Simulation summary

NbMoGe4 (C2/m) by r2SCAN (remark: metallic, and in good metals electrons carry most of the heat) -> electronic thermal conductivity by Wiedemann Franz at 300 K 36 W/(m K), bulk over shear modulus 1.25, longitudinal sound speed 6.31 km/s, transverse sound speed 3.93 km/s, mean sound speed 4.33 km/s, Debye temperature 515 K, minimum lattice thermal conductivity 1.3 W/(m K)
CaCu2Ga3 (P6/mmm) by r2SCAN (remark: metallic, and in good metals electrons carry most of the heat) -> electronic thermal conductivity by Wiedemann Franz at 300 K 69 W/(m K), bulk over shear modulus 1.53, longitudinal sound speed 5.08 km/s, transverse sound speed 3.00 km/s, mean sound speed 3.33 km/s, Debye temperature 389 K, minimum lattice thermal conductivity 0.95 W/(m K)
PrRu3B2 (P6/mmm) by r2SCAN (remark: metallic, and in good metals electrons carry most of the heat) -> electronic thermal conductivity by Wiedemann Franz at 300 K 21 W/(m K), bulk over shear modulus 2.10, longitudinal sound speed 6.23 km/s, transverse sound speed 3.36 km/s, mean sound speed 3.75 km/s, Debye temperature 469 K, minimum lattice thermal conductivity 1.3 W/(m K)
CaCu5-type YFe5 (P6/mmm) by r2SCAN (remark: metallic, and in good metals electrons carry most of the heat) -> electronic thermal conductivity by Wiedemann Franz at 300 K (PBEsol) 43 W/(m K), bulk over shear modulus 1.98, longitudinal sound speed 5.41 km/s, transverse sound speed 2.97 km/s, mean sound speed 3.31 km/s, Debye temperature 400 K, minimum lattice thermal conductivity 1.0 W/(m K)